Computed values

1. W at the coincidence interface of Ru(0001) with two sheets of graphene, most stable site, one solute atom per 0.82 nm², matched at 13:16 surface cells, rotated by 13.9°, graphene strained by -1% and -1%: r2SCAN+rVV10 (remark: an idealized interface, with no sites tried inside the graphene) minimum W-Ru distance from the solute 2.58 Å, Q_Bader(W solute) 0.99 e, Hirshfeld-partitioned magnetic moment of solute W 0.00 μB, Voronoi cell volume of the W solute 13.4 Å^3
2. W at the Σ13 (31-40)[0001] STGB in hcp Ru, most stable site, one solute atom per 0.83 nm²: r²SCAN minimum W-Ru distance from the solute 2.60 Å, Q_Bader(W solute) 0.88 e, Voronoi cell volume of the W solute 14.0 Å^3